r2SCAN gives Sn3SiO5 (Cc, no. 9) a ΔE_f of -1.85 eV atom⁻¹.
revTPSS predicts that Zr3Zn2O (P4_132, no. 213) has a ΔE_f of -1.11 eV atom⁻¹.
PBE0 gives Zr3SiO8 (I-42m, no. 121) a ΔE_f of -3.40 eV atom⁻¹.
r²SCAN+rVV10 predicts that CuInI4 (I-4) has a ΔE_f of -0.47 eV atom⁻¹.
r2SCAN gives MgSnO3 (R32, no. 155) a ΔE_f of -2.30 eV atom⁻¹.
r2SCAN predicts that YInN2 (Pmma, no. 51) has a ΔE_f of -0.92 eV atom⁻¹.
r²SCAN+rVV10 predicts that NbIn31Sn16S16 (P1, no. 1) (non-spin-polarized) has a ΔE_f of -0.26 eV atom⁻¹.
HSE06 predicts that La8BiSc7O24 (P-1, no. 2) has a ΔE_f of -3.48 eV atom⁻¹.